Calculated properties

1. a (110) superlattice of perovskite BaTiO3 and BaZrO3, 1 and 1 cation planes in turn, stress-free, space group P4mm: DFT-PBEsol (remark: not checked against measurements) calculated electronic band gap 2.4 eV
2. oxygen-deficient ferroelectric o-phase Hf₀.₅Zr₀.₅O₂ (Pca2_1), uncompensated, O-site vacancy fraction 3.12%, (001) film, -2% biaxial strain, one Hf₁₆Zr₁₆O₆₂ SQS: DFT-PBEsol (remark: not checked against measurements) calculated electronic band gap (counting any defect levels) 1.4 eV
3. layered hexagonal (held flat) GaN with Zn on 16.7% of the cation sites and Si on 16.7% of the cation sites, clamped to the wurtzite phase's (0001) plane at +2% biaxial strain, one quasi-random Ga32Zn8Si8N48 cell: HSE06 on r2SCAN+rVV10 geometries (remark: this method missed its lab check) calculated electronic band gap (counting any defect levels) 2.7 eV
4. bilayer of GaSe-type Ga2SSe (Se-Ga-Ga-S from the bottom) on GaSe in AbbA CaaC stacking, stacking notation starts at the bottom, capitals mark anions, common in-plane lattice imposed on the layers: DFT (LDA) (remark: not checked against measurements) calculated electronic band gap 1.7 eV
5. anion-substituted t-phase HfO₂ (P42/nmc) with 1.56% N and 1.56% H on anion sites, Hf₃₂O₆₂NH periodic cell, no epitaxial constraint, relaxed lattice: r2SCAN+rVV10 (remark: not checked against measurements) calculated electronic band gap (counting any defect levels) 4.5 eV
6. wurtzite Al₀.₇₅Sc₀.₂₅N in which Be replaces 2.08% of the cations and O replaces 2.08% of the anions, zero external stress, random alloy modelled by one Al₃₅Sc₁₂BeN₄₇O SQS: DFT-PBEsol (remark: the same calculation in HSE06 missed its lab check) calculated electronic band gap (counting any defect levels) 3.4 eV
7. AbbA BcA-stacked SnSSe/GaSe heterobilayer with SnSSe on top (S-Sn-Se from the bottom), stacking notation starts at the bottom, capitals mark anions, common in-plane lattice imposed on the layers: DFT (LDA) (remark: not checked against measurements) calculated electronic band gap 0.5 eV
8. wurtzite ZnO with indium substituted on 8.33% of cation sites and a compensating cation-vacancy concentration of 4.17% of cation sites, fully relaxed, one Zn₄₂In₄O₄₈ SQS, uniform switching through the layered hexagonal (P6_3/mmc) structure: HSE06 on r2SCAN+rVV10 geometries calculated electronic band gap (at the transition state) 2.6 eV
9. monoclinic (P21/c) Hf0.5Zr0.5O2 with La on 12.5% of the cation sites and F on 6.25% of the anion sites, stress-free, one quasi-random Hf14Zr14La4O60F4 cell: DFT-HSE06 (remark: not checked against measurements) calculated electronic band gap (counting any defect levels) 5.7 eV
10. Pca2₁ Hf₀.₅Zr₀.₅O₂ with 6.25% Gd on cation sites, compensated by vacancies on 1.56% of O sites, film orientation (001), biaxial strain +2%, one Hf₁₅Zr₁₅Gd₂O₆₃ SQS, switching path: uniform, via Pbcm, oxygen through the cation planes: HSE06 on r2SCAN+rVV10 geometries (remark: 4f levels left out) calculated electronic band gap (at the transition state) 4.7 eV
11. layered hexagonal (held flat) Al0.75Sc0.25N with Ca on 4.17% of the cation sites and O on 4.17% of the anion sites, stress-free, one quasi-random Al34Sc12Ca2N46O2 cell: DFT-r2SCAN (remark: the same calculation in HSE06 missed its lab check) calculated electronic band gap (counting any defect levels) 2.3 eV
12. Pca2₁ ZrO₂ with 12.5% Tb on cation sites, compensated by vacancies on 3.12% of O sites, zero external stress, random alloy modelled by one Zr₂₈Tb₄O₆₂ SQS: HSE06 on r2SCAN+rVV10 geometries (remark: not checked against measurements; a more distorted form of the stress-free polar phase is lower; 4f levels left out) calculated electronic band gap (counting any defect levels) 5.0 eV